## SrPd2As2 (space group I4/mmm), La_Sr, on 1 of 5 sublattice sites
DFT-PBE results
remark: doubtful: it includes the strain energy of another functional's geometry
substitution energy E_sub: -0.68 eV

## Sn2PtS6 (space group P-3m1), Cl_S (site 1 of 3), on 1 of 24 sublattice sites
DFT (LDA) results
remark: doubtful: it includes the strain energy of another functional's geometry
substitution energy E_sub: 0.58 eV